* La-substituted wurtzite AlN (16.7% cation-site substitution), (0001) film at 0% biaxial strain, one quasi-random Al40La8N48 cell: r2SCAN+rVV10 (remark: not checked against measurements) static dielectric tensor component ε11 = ε22 at constant strain (3 ∥ c) 11.21, static dielectric tensor component ε33 at fixed strain 13.10
* (Zn, W)-codoped w-GaN with Zn on 6.25% and W on 2.08% of cation sites, stress-free, one quasi-random Ga44Zn3WN48 cell: DFT (r2SCAN) (remark: not checked against measurements) static dielectric tensor component ε11 = ε22 at constant strain (3 ∥ c) 10.16, static dielectric tensor component ε33 at fixed strain 11.64
* Gd-substituted wurtzite Al0.67Sc0.33N (8.33% cation-site substitution), stress-free, one quasi-random Al28Sc16Gd4N48 cell: DFT (PBEsol) static dielectric tensor component ε11 = ε22 at constant strain (3 ∥ c) 10.80, static dielectric tensor component ε33 at fixed strain 14.98
* Ga-substituted wurtzite Al0.67Sc0.33N (50% cation-site substitution), stress-free, one quasi-random Ga24Sc16Al8N48 cell: DFT (PBEsol) static dielectric tensor component ε11 = ε22 at constant strain (3 ∥ c) 10.93, static dielectric tensor component ε33 at fixed strain 13.74
* (Mg, Si)-codoped w-AlN with Mg on 8.33% and Si on 8.33% of cation sites, (0001) film at -2% biaxial strain, one quasi-random Al40Mg4Si4N48 cell: r2SCAN+rVV10 (remark: not checked against measurements) static dielectric tensor component ε11 = ε22 at constant strain (3 ∥ c) 7.63, static dielectric tensor component ε33 at fixed strain 8.98
* La-substituted wurtzite AlN (8.33% cation-site substitution), stress-free, one quasi-random Al44La4N48 cell: r2SCAN+rVV10 static dielectric tensor component ε11 = ε22 at constant strain (3 ∥ c) 9.44, static dielectric tensor component ε33 at fixed strain 11.33
* Y-substituted wurtzite GaN (8.33% cation-site substitution), (0001) film at 0% biaxial strain, one quasi-random Ga44Y4N48 cell: DFT (LDA) (remark: not checked against measurements) static dielectric tensor component ε11 = ε22 at constant strain (3 ∥ c) 10.31, static dielectric tensor component ε33 at fixed strain 11.78
* Y-substituted wurtzite Al0.75Sc0.25N (8.33% cation-site substitution), (0001) film at 0% biaxial strain, one quasi-random Al32Sc12Y4N48 cell: r2SCAN+rVV10 (remark: not checked against measurements) static dielectric tensor component ε11 = ε22 at constant strain (3 ∥ c) 9.71, static dielectric tensor component ε33 at fixed strain 13.29
* wurtzite Al0.67Sc0.33N with Hf on 4.17% of the cation sites and C on 4.17% of the anion sites, stress-free, one quasi-random Al30Sc16Hf2C2N46 cell: DFT (PBEsol) static dielectric tensor component ε11 = ε22 at constant strain (3 ∥ c) 10.46, static dielectric tensor component ε33 at fixed strain 16.29
* wurtzite Ga0.75Sc0.25N with Gd on 4.17% of the cation sites, stress-free, one quasi-random Ga34Sc12Gd2N48 cell: DFT (LDA) (remark: not checked against measurements) static dielectric tensor component ε11 = ε22 at constant strain (3 ∥ c) 11.01, static dielectric tensor component ε33 at fixed strain 13.51
* wurtzite ZnO with 4.17% of the anions replaced by S, stress-free, Zn48O46S2 cell: DFT (r2SCAN) (remark: not checked against measurements) static dielectric tensor component ε11 = ε22 at constant strain (3 ∥ c) 8.94, static dielectric tensor component ε33 at fixed strain 9.85
* wurtzite ZnO with Li on 8.33% of the cation sites and Ga on 8.33% of the cation sites, stress-free, one quasi-random Zn40Li4Ga4O48 cell: hybrid DFT (HSE06) (remark: not checked against measurements) static dielectric tensor component ε11 = ε22 at constant strain (3 ∥ c) 8.33, static dielectric tensor component ε33 at fixed strain 9.57
* (Zn, Nb)-codoped w-GaN with Zn on 33.3% and Nb on 16.7% of cation sites, stress-free, one quasi-random Ga24Zn16Nb8N48 cell: DFT (LDA) (remark: not checked against measurements) static dielectric tensor component ε11 = ε22 at constant strain (3 ∥ c) 12.75, static dielectric tensor component ε33 at fixed strain 16.35
* Y-substituted wurtzite Al0.83Sc0.17N (4.17% cation-site substitution), stress-free, one quasi-random Al38Sc8Y2N48 cell: DFT (PBEsol) static dielectric tensor component ε11 = ε22 at constant strain (3 ∥ c) 9.51, static dielectric tensor component ε33 at fixed strain 12.03
* Si-doped wurtzite ZnO with Si on 4.17% of cation sites and charge-compensating vacancies on 4.17% of cation sites, stress-free, one quasi-random Zn44Si2O48 cell: DFT (LDA) (remark: not checked against measurements) static dielectric tensor component ε11 = ε22 at constant strain (3 ∥ c) 9.31, static dielectric tensor component ε33 at fixed strain 10.35
* wurtzite AlN with Zn on 8.33% of the cation sites and Zr on 8.33% of the cation sites, (0001) film at -1% biaxial strain, one quasi-random Al40Zn4Zr4N48 cell: DFT (r2SCAN) (remark: not checked against measurements) static dielectric tensor component ε11 = ε22 at constant strain (3 ∥ c) 8.73, static dielectric tensor component ε33 at fixed strain 11.48